Q: What does RPA@r2SCAN give for cadmium gallium oxide (CdGa2O4) [#111]?
A: The formation energy is -1.79 eV/atom.
In experiments on CdGa2O4 (Fd-3m), the formation enthalpy is -2.008 eV/atom (298 K).

Task: estimate the PET-OMAD-S (machine-learned potential) result for PdTa3 [#65].
Answer: formation energy -0.15 eV/atom